First-principles data

1. CuBSSe (Cc), (010) surface, 7.2 Å film: PET-OMAD-S (machine-learned potential) specific surface energy 0.41 J/m2
2. Ca4Zn3In (I4/mmm), (100) surface, 10.4 Å film: r2SCAN meta-GGA specific surface energy 0.72 J/m2
3. Au4CuGa (Cmmm), (010) surface, 5.4 Å film: HSE06 hybrid DFT (remark: doubtful: it includes the strain energy of another functional's geometry) specific surface energy 0.84 J/m2
4. Ga5P4Sb (010) (Cm, #8), 3.9-Å-thick slab: SevenNet-0 (machine-learned potential) specific surface energy 0.48 J/m2
5. Co2CaSi2 (100) (I4/mmm, #139), 7.7-Å-thick slab: PET-OMat-S (machine-learned potential) specific surface energy 1.71 J/m2
6. W3Mo2Ni (Amm2), (010) surface, 4.8 Å film: HISS (remark: doubtful: it includes the strain energy of another functional's geometry) specific surface energy 3.69 J/m2
7. LiRaFeF6 (P312), (11-20) surface, 5.3 Å film: r²SCAN+rVV10 (remark: doubtful: it includes the strain energy of another functional's geometry) specific surface energy 0.48 J/m2
8. tetragonal double perovskite barium yttrium tantalate (100), 11.8-Å-thick slab: HSE06 hybrid DFT specific surface energy 1.13 J/m2
9. ZnCoY2 (110) (Fm-3m, #225), 12.0-Å-thick slab: r2SCAN meta-GGA specific surface energy 1.20 J/m2
10. CoGeTe (001) (Pbca, #61), 5.5-Å-thick slab: WC (remark: doubtful: it includes the strain energy of another functional's geometry) specific surface energy 1.07 J/m2
11. Al6Cu2AgNi (010) (Cm, #8), 4.1-Å-thick slab: DFT-LDA (remark: doubtful: it includes the strain energy of another functional's geometry) specific surface energy 1.50 J/m2
12. LiCaAs (Pnma), (001) surface, 3.9 Å film: DFT (PBEsol) specific surface energy 0.79 J/m2
13. VB3 (001) (C2/m, #12), 16.5-Å-thick slab: r²SCAN+rVV10 specific surface energy 3.98 J/m2
14. Cu3Zr (0001) (P6_3/mmc, #194), 10.4-Å-thick slab: DFT (PBEsol) specific surface energy 1.91 J/m2
15. AgMg2Sr (001) (Cmcm, #63), 12.6-Å-thick slab: PET-OMAD-S (machine-learned potential) specific surface energy 0.73 J/m2
16. ScYGe2 (110) (Pmc2_1, #26), 9.4-Å-thick slab: optB86b-vdW (remark: doubtful: it includes the strain energy of another functional's geometry) specific surface energy 1.47 J/m2
17. CuPd2Sc (100) (I4/mmm, #139), 6.0-Å-thick slab: BEEF-vdW (remark: doubtful: it includes the strain energy of another functional's geometry) specific surface energy 1.49 J/m2
18. BiAu2Pd2 (100) (P4/mbm, #127), 3.6-Å-thick slab: DFT (PBEsol) specific surface energy 1.28 J/m2
19. Zn2HgS3 (010) (Cmc2_1, #36), 10.2-Å-thick slab: HSE12 (remark: doubtful: it includes the strain energy of another functional's geometry) specific surface energy 0.41 J/m2
20. Y5P4Sb (11-20) (R-3m, #166), 4.0-Å-thick slab: rev-vdW-DF2 (remark: doubtful: it includes the strain energy of another functional's geometry) specific surface energy 1.32 J/m2
21. Sc2Te3 (R-3), (11-20) surface, 14.1 Å film: r2SCAN meta-GGA specific surface energy 0.55 J/m2
22. LaPdGa2Si (Imm2), (010) surface, 12.6 Å film: optB88-vdW (remark: doubtful: it includes the strain energy of another functional's geometry) specific surface energy 1.15 J/m2
23. Ag4RhSc5 (101) (P4/mmm, #123), 9.7-Å-thick slab: MACE-MPA-0 (machine-learned potential) specific surface energy 1.23 J/m2
24. TiTa (Cmmm), (100) surface, 6.9 Å film: r²SCAN+SOC (remark: doubtful: it includes the strain energy of another functional's geometry) specific surface energy 2.27 J/m2
25. Pt6Ni5Al (C2/m), (100) surface, 6.5 Å film: r2SCAN meta-GGA (remark: doubtful: it includes the strain energy of another functional's geometry) specific surface energy 1.73 J/m2
26. Zn3BeS4 (100) (I-42m, #121), 5.2-Å-thick slab: PET-OMat-S (machine-learned potential) specific surface energy 1.19 J/m2
27. Ba3Pt7Ga2 (C2/m), (100) surface, 9.2 Å film: MACE-MPA-0 (machine-learned potential) specific surface energy 0.90 J/m2
28. InSc8S4 (101) (I4/m, #87), 3.4-Å-thick slab: DFT (PBEsol) specific surface energy 1.30 J/m2
29. CsLi2Sb (Pmmn), (100) surface, 4.8 Å film: DFT-LDA (remark: doubtful: it includes the strain energy of another functional's geometry) specific surface energy 0.46 J/m2
30. WZrBaN4 (110) (P2_1/m, #11), 8.0-Å-thick slab: r2SCAN meta-GGA (remark: doubtful: the cells may differ in a second way, such as a distortion that only some of them made, so their differences needn't come from the stated change) specific surface energy 0.92 J/m2
31. Ti2NbIn (Fm-3m), (110) surface, 9.2 Å film: MS-PBEl (remark: doubtful: it includes the strain energy of another functional's geometry) specific surface energy 1.86 J/m2
32. KGdTe4 (P4/nbm), (100) surface, 6.7 Å film: DFT (PBEsol) specific surface energy 0.44 J/m2